orthorhombic Ta₅VIrSb [Pmm2] | GGA-PBEsol | volume per atom: 16.9 A^3/atom